{"formula": "Cu monomer on W(110) with a quarter of the first-layer atoms replaced by Bi", "xc": "r2SCAN+rVV10", "remark": "the added element's arrangement is assumed", "distance to the nearest W atom (at the easiest hop's saddle) [Å]": 2.42, "height above the clean surface's outermost atom (at the easiest hop's saddle) [Å]": 1.26, "Bader charge (at the easiest hop's saddle) [e]": -0.07, "magnitude of its Hirshfeld spin moment (at the easiest hop's saddle) [μB]": 0.00}